{"compound": "amorphous Pd80Si20 with one Pd atom replaced by Sb", "system": "arithmetic mean over sites", "method": "RPBE on r2SCAN geometries", "remark": "not checked against measurements; a learned potential made the glass; sites were chosen for an easy hop of the host's atom", "jump barrier into an adjacent palladium vacancy [eV]": 0.25}